Simulation summary

amorphous oxide with a metal composition of In:Ga:Zn = 2:1:2, In atom (neighbours O at 2.05, 2.08, 2.09 and 2.09 Å; nearest metal Zn at 3.15 Å; 4.49 Å from the defect) at an O vacancy with one H 3.6 Å away (charge 0; as H on metal; the missing O was bonded to 1 In, 1 Ga and 1 Zn; the metals nearest to the vacant site are In at 1.9 Å, In at 2.0 Å, In at 2.1 Å, In at 3.3 Å and In at 3.8 Å) / LAK on r2SCAN geometries (remark: not checked against measurements; a learned potential made the glass; the isotropic part lacks core polarization; this form is never the stable one in HSE06) / isotropic hyperfine parameter a for In-115 96.0 MHz / principal ¹¹⁵In hyperfine coupling constant of least magnitude 92.0 MHz / ¹¹⁵In A-tensor principal value (middle by absolute value) 93.0 MHz / ¹¹⁵In hyperfine coupling tensor principal component (largest in magnitude) 102 MHz
a-InGaZnO$_{4}$, In atom (neighbours O at 2.09, 2.15, 2.17, 2.17 and 2.20 Å; nearest metal Ga at 2.93 Å; 2.76 Å from the defect) at an O vacancy with one H 2.5 Å away (charge 0; as H on metal; the missing O was bonded to 2 In and 2 Zn; the metals nearest to the vacant site are In at 2.3 Å, Zn at 2.4 Å, Zn at 2.4 Å, In at 2.8 Å and Zn at 2.9 Å) / HSE06 on r2SCAN geometries (remark: not checked against measurements; a learned potential made the glass; it may ionize in a larger cell; this method's Ga and In couplings were 30 to 70% too small in two measured radicals; the isotropic part lacks core polarization; this form is never the stable one in HSE06) / isotropic hyperfine parameter a for In-115 212 MHz / principal ¹¹⁵In hyperfine coupling constant of least magnitude 209 MHz / ¹¹⁵In A-tensor principal value (middle by absolute value) 210 MHz / ¹¹⁵In hyperfine coupling tensor principal component (largest in magnitude) 218 MHz
amorphous In-Ga-Zn oxide (In:Ga:Zn = 3:1:2), In atom (neighbours O at 2.06, 2.10, 2.13, 2.13 and 2.17 Å; nearest metal Zn at 2.87 Å; 6.23 Å from the defect) at an O vacancy holding one H (charge 0; as H on metal; the missing O was bonded to 2 In and 1 Ga; nearest metals Ga at 1.8 Å, In at 2.4 Å, In at 2.5 Å, Ga at 3.1 Å and Zn at 3.2 Å) / LAK on r2SCAN geometries (remark: not checked against measurements; a learned potential made the glass; it may ionize in a larger cell; the isotropic part lacks core polarization; this form is never the stable one in HSE06) / isotropic hyperfine parameter a for In-115 78.0 MHz / principal ¹¹⁵In hyperfine coupling constant of least magnitude 76.0 MHz / ¹¹⁵In A-tensor principal value (middle by absolute value) 76.0 MHz / ¹¹⁵In hyperfine coupling tensor principal component (largest in magnitude) 83.0 MHz
amorphous oxide with a metal composition of In:Ga:Zn = 1:2:1, In atom (neighbours O at 2.11, 2.12, 2.17, 2.24 and 2.44 Å; nearest metal Ga at 3.10 Å; 2.47 Å from the defect) at an O vacancy with one H 3.4 Å away (charge 0; as H on metal; the missing O was bonded to 1 In, 2 Ga and 1 Zn; the metals nearest to the vacant site are In at 1.8 Å, Zn at 2.0 Å, Ga at 2.5 Å, Ga at 3.2 Å and Ga at 3.3 Å) / HSE06 on r2SCAN geometries (remark: not checked against measurements; a learned potential made the glass; this method's Ga and In couplings were 30 to 70% too small in two measured radicals; the isotropic part lacks core polarization; this form is never the stable one in HSE06) / isotropic hyperfine parameter a for In-115 41.4 MHz / principal ¹¹⁵In hyperfine coupling constant of least magnitude 40.1 MHz / ¹¹⁵In A-tensor principal value (middle by absolute value) 40.3 MHz / ¹¹⁵In hyperfine coupling tensor principal component (largest in magnitude) 44.0 MHz
amorphous oxide with a metal composition of In:Ga:Zn = 1:1:2, In atom (neighbours O at 2.06, 2.13, 2.15 and 2.23 Å; H at 1.93 Å; nearest metal Zn at 3.03 Å; 1.93 Å from the defect) at an O vacancy holding one H (charge 0; as H on metal; the missing O was bonded to 2 In and 2 Zn; nearest metals In at 2.0 Å, Zn at 2.1 Å, In at 2.2 Å, Zn at 2.2 Å and Zn at 3.5 Å) / r2SCAN meta-GGA (remark: not checked against measurements; a learned potential made the glass; this method's Ga and In couplings were 30 to 70% too small in two measured radicals; the isotropic part lacks core polarization; this form is never the stable one in HSE06) / isotropic hyperfine parameter a for In-115 248 MHz / principal ¹¹⁵In hyperfine coupling constant of least magnitude 234 MHz / ¹¹⁵In A-tensor principal value (middle by absolute value) 236 MHz / ¹¹⁵In hyperfine coupling tensor principal component (largest in magnitude) 273 MHz
amorphous In-Ga oxide (In:Ga = 1:1), In atom (neighbours O at 2.06, 2.09, 2.10, 2.20 and 2.26 Å; nearest metal Ga at 3.08 Å; 4.66 Å from the defect) at an O vacancy (charge +1; the missing O was bonded to 1 In and 2 Ga; nearest metals Ga at 1.6 Å, In at 2.1 Å, Ga at 2.8 Å, In at 3.4 Å and Ga at 3.5 Å) / r2SCAN meta-GGA (remark: not checked against measurements; a learned potential made the glass; this method's Ga and In couplings were 30 to 70% too small in two measured radicals; the isotropic part lacks core polarization) / isotropic hyperfine parameter a for In-115 150 MHz / principal ¹¹⁵In hyperfine coupling constant of least magnitude 147 MHz / ¹¹⁵In A-tensor principal value (middle by absolute value) 148 MHz / ¹¹⁵In hyperfine coupling tensor principal component (largest in magnitude) 155 MHz